- NbSmNaKO₅ in P4/nmm: HISS net moment 0.56 μB per atom
- SnTaTi in I4/mmm, (001) slab, 7.3 Å film: HSE06 density of states within about 0.2 eV of the Fermi level 0.552 states/eV per atom